r²SCAN+rVV10 gives one HF molecule in densified amorphous SiO2 (at one cell's bottleneck, in a ring of 10 Si and 10 O atoms, centred 1.9 Å from the nearest atom of the undisturbed glass, closest contact H to O 1.55 Å) (remark: the glass is a bond-switching model; a lower path may be missing) a length of the hop over the barrier of 4.2 Å, a largest net move of an atom of the glass in the hop over the barrier of 0.4 Å, a barrier of that single hop from its shallower side (at coarser settings) of 0.41 eV and a barrier of that single hop from its deeper side (at coarser settings) of 0.71 eV.
r²SCAN+rVV10 gives one CO molecule in amorphous carbon-doped silicon oxide (SiCOH) with a methyl/Si molar ratio of two thirds (represented by Si27C18O45H54) (single-cell bottleneck, center-to-nearest-atom distance 1.38 Å in the pristine glass, closest approach 2.39 Å between O and H) (remark: the glass is a bond-switching model; one of the path's saddles is unconfirmed, so the barrier may be too low) a length of the hop over the barrier of 6.5 Å, a largest net move of an atom of the glass in the hop over the barrier of 1.8 Å, a barrier of that single hop from its shallower side (at coarser settings) of 0.35 eV and a barrier of that single hop from its deeper side (at coarser settings) of 0.48 eV.